{"formula": "the reaction AlH2(iPr-amd)* → AlH(iPr-amd)* + H* on Al/Ni-terminated NiAl(110)", "case": "iPr-amd: N,N'-diisopropylacetamidinate", "xc": "harmonic transition-state theory on r²SCAN+rVV10//rev-vdW-DF2", "remark": "the same calculation in rev-vdW-DF2 missed its lab check on barriers", "log10 of the forward rate constant in s⁻¹ (200 °C)": 13.0, "log10 of the forward rate constant in s⁻¹ (300 °C)": 13.1, "log10 of the forward rate constant in s⁻¹ (400 °C)": 13.1, "log10 of the backward rate constant in s⁻¹ (300 °C, per site at unit coverages)": 11.2, "log10 of the reaction probability per collision from the gas (300 °C)": 0.0}
{"formula": "MoO(OH)Br2_ads → MoO2Br2_ads + H_ads on silicon-terminated Mo3Si(110)", "xc": "harmonic transition-state theory on rev-vdW-DF2", "remark": "this method missed its lab check on barriers", "log10 of the forward rate constant in s⁻¹ (200 °C)": 2.3, "log10 of the forward rate constant in s⁻¹ (300 °C)": 4.2, "log10 of the forward rate constant in s⁻¹ (400 °C)": 5.6, "log10 of the backward rate constant in s⁻¹ (300 °C, per site at unit coverages)": 3.2}
{"formula": "decomposition of surface-bound SiH3F to surface-bound SiH2F and hydrogen adatom on Ir(211)", "xc": "harmonic transition-state theory on rev-vdW-DF2", "remark": "this method missed its lab check on barriers; it probably has a faster way to split; no saddle was found on the path", "log10 of the forward rate constant in s⁻¹ (200 °C)": 12.8, "log10 of the forward rate constant in s⁻¹ (300 °C)": 12.9, "log10 of the forward rate constant in s⁻¹ (400 °C)": 13.0, "log10 of the reaction probability per collision from the gas (300 °C)": -0.1}
{"formula": "the reaction CH3C(C)C(C)CH2* → CH2C(C)C(C)CH2* + H* on Ru(10-15)", "xc": "harmonic transition-state theory on rev-vdW-DF2", "remark": "this method missed its lab check on barriers", "log10 of the forward rate constant in s⁻¹ (200 °C)": 5.9, "log10 of the forward rate constant in s⁻¹ (300 °C)": 7.1, "log10 of the forward rate constant in s⁻¹ (400 °C)": 7.9, "log10 of the backward rate constant in s⁻¹ (300 °C, per site at unit coverages)": 4.7}
{"formula": "reaction SiC* → C* + Si* on Si-terminated CoSi2(111)", "xc": "harmonic transition-state theory on r²SCAN+rVV10//rev-vdW-DF2", "remark": "the same calculation in rev-vdW-DF2 missed its lab check on barriers", "log10 of the forward rate constant in s⁻¹ (200 °C)": 0.6, "log10 of the forward rate constant in s⁻¹ (300 °C)": 2.7, "log10 of the forward rate constant in s⁻¹ (400 °C)": 4.2}
{"formula": "decomposition of surface-bound Zn(C2H5)F to surface-bound Zn(C2H5) and fluorine adatom on Rh(111)", "xc": "harmonic transition-state theory on r²SCAN+rVV10//rev-vdW-DF2", "remark": "the same calculation in rev-vdW-DF2 missed its lab check on barriers; the slab's lower magnetic state isn't used", "log10 of the forward rate constant in s⁻¹ (200 °C)": 10.0, "log10 of the forward rate constant in s⁻¹ (300 °C)": 10.6, "log10 of the forward rate constant in s⁻¹ (400 °C)": 10.9, "log10 of the backward rate constant in s⁻¹ (300 °C, per site at unit coverages)": 12.0, "log10 of the reaction probability per collision from the gas (300 °C)": 0.0}
{"formula": "reaction CH3C* → CH3* + C* on N-terminated ε-TaN(10-11)", "xc": "harmonic transition-state theory on rev-vdW-DF2", "remark": "this method missed its lab check on barriers", "log10 of the forward rate constant in s⁻¹ (200 °C)": -5.1, "log10 of the forward rate constant in s⁻¹ (300 °C)": -2.0, "log10 of the forward rate constant in s⁻¹ (400 °C)": 0.3, "log10 of the backward rate constant in s⁻¹ (300 °C, per site at unit coverages)": 2.8}
{"formula": "decomposition of surface-bound cyclo[CH(SiI2)CHCHCHCH] to surface cyclopentadienyl and surface SiI2 on NbSi2(10-12) terminated by Si", "xc": "harmonic transition-state theory on optB88-vdW//rev-vdW-DF2", "remark": "the same calculation in rev-vdW-DF2 missed its lab check on barriers; a bond is so stretched that an adsorbate may be little more than its pieces; further bonds break past the saddle", "log10 of the forward rate constant in s⁻¹ (200 °C)": 3.4, "log10 of the forward rate constant in s⁻¹ (300 °C)": 5.3, "log10 of the forward rate constant in s⁻¹ (400 °C)": 6.6}
{"formula": "surface reaction Ti(NH2)Br3(ads) + H(ads) → Ti(NH2)Br2(ads) + HBr(ads) on N/Ti-terminated TiN(100)", "xc": "harmonic transition-state theory on optB88-vdW//rev-vdW-DF2", "remark": "the same calculation in rev-vdW-DF2 missed its lab check on barriers; freeing the products takes more than this barrier; only an estimate, as no saddle converged; a reactant or product has no intact minimum", "log10 of the forward rate constant in s⁻¹ (200 °C, per site at unit coverages)": -8.7, "log10 of the forward rate constant in s⁻¹ (300 °C, per site at unit coverages)": -4.6, "log10 of the forward rate constant in s⁻¹ (400 °C, per site at unit coverages)": -1.7}
{"formula": "decomposition of surface-bound BHF2 to surface-bound BHF and fluorine adatom on W(110)", "xc": "harmonic transition-state theory on r²SCAN+rVV10//rev-vdW-DF2", "remark": "the same calculation in rev-vdW-DF2 missed its lab check on barriers", "log10 of the forward rate constant in s⁻¹ (200 °C)": 9.4, "log10 of the forward rate constant in s⁻¹ (300 °C)": 10.0, "log10 of the forward rate constant in s⁻¹ (400 °C)": 10.5, "log10 of the backward rate constant in s⁻¹ (300 °C, per site at unit coverages)": 6.2, "log10 of the reaction probability per collision from the gas (300 °C)": 0.0}
{"formula": "formation of MoO(NH)Cl3* and H* from MoO(NH2)Cl3* on the Mo/N-terminated β-Mo2N(001) slab", "xc": "harmonic transition-state theory on optB88-vdW//rev-vdW-DF2", "remark": "the same calculation in rev-vdW-DF2 missed its lab check on barriers", "log10 of the forward rate constant in s⁻¹ (200 °C)": -1.8, "log10 of the forward rate constant in s⁻¹ (300 °C)": 0.9, "log10 of the forward rate constant in s⁻¹ (400 °C)": 2.8, "log10 of the backward rate constant in s⁻¹ (300 °C, per site at unit coverages)": 1.4}
{"formula": "the reaction Si3H8* + F* → SiH3SiH2SiH2* + HF* on Si-terminated tetragonal WSi2(112)", "xc": "harmonic transition-state theory on optB88-vdW//rev-vdW-DF2", "remark": "the same calculation in rev-vdW-DF2 missed its lab check on barriers", "log10 of the forward rate constant in s⁻¹ (200 °C, per site at unit coverages)": -9.0, "log10 of the forward rate constant in s⁻¹ (300 °C, per site at unit coverages)": -5.4, "log10 of the forward rate constant in s⁻¹ (400 °C, per site at unit coverages)": -2.8, "log10 of the backward rate constant in s⁻¹ (300 °C, per site at unit coverages)": 2.4}
{"formula": "SiCl4* → SiCl3* + Cl* on O-precovered, Si-terminated tetragonal MoSi2(112) (12.1 O/nm²)", "case": "slab area 1.24 × 10⁻¹⁴ cm² per cell", "xc": "harmonic transition-state theory on optB88-vdW//rev-vdW-DF2", "remark": "the same calculation in rev-vdW-DF2 missed its lab check on clean surfaces' barriers; the surface itself rearranges; the layer has a lower arrangement that the search missed; may include a further rebuilding of the surface", "log10 of the forward rate constant in s⁻¹ (200 °C)": -1.0, "log10 of the forward rate constant in s⁻¹ (300 °C)": 1.5, "log10 of the forward rate constant in s⁻¹ (400 °C)": 3.2}
{"formula": "dissociation of BHOCH(CH2N(CH3)2)(CH3)* into dmap* and BH* on the Ni(111) surface", "case": "dmap: 1-dimethylamino-2-propoxide", "xc": "harmonic transition-state theory on r²SCAN+rVV10//rev-vdW-DF2", "remark": "the same calculation in rev-vdW-DF2 missed its lab check on barriers", "log10 of the forward rate constant in s⁻¹ (200 °C)": 0.5, "log10 of the forward rate constant in s⁻¹ (300 °C)": 2.6, "log10 of the forward rate constant in s⁻¹ (400 °C)": 4.2, "log10 of the backward rate constant in s⁻¹ (300 °C, per site at unit coverages)": 5.6}
{"formula": "bond scission of adsorbed Al(C2H5)(CH3O) that gives Al(C2H5)* and CH3O* on the Al-terminated (110) surface of Al3Ta", "xc": "harmonic transition-state theory on optB88-vdW//rev-vdW-DF2", "remark": "the same calculation in rev-vdW-DF2 missed its lab check on barriers; the saddle has no imaginary mode on a rigid slab", "log10 of the forward rate constant in s⁻¹ (200 °C)": 6.0, "log10 of the forward rate constant in s⁻¹ (300 °C)": 7.1, "log10 of the forward rate constant in s⁻¹ (400 °C)": 7.9, "log10 of the backward rate constant in s⁻¹ (300 °C, per site at unit coverages)": 12.5}
{"formula": "the reaction CHOH* → COH* + H* on Si-terminated NiSi2(111)", "xc": "harmonic transition-state theory on r²SCAN+rVV10//rev-vdW-DF2", "remark": "the same calculation in rev-vdW-DF2 missed its lab check on barriers", "log10 of the forward rate constant in s⁻¹ (200 °C)": -2.1, "log10 of the forward rate constant in s⁻¹ (300 °C)": 0.5, "log10 of the forward rate constant in s⁻¹ (400 °C)": 2.4, "log10 of the backward rate constant in s⁻¹ (300 °C, per site at unit coverages)": 6.1}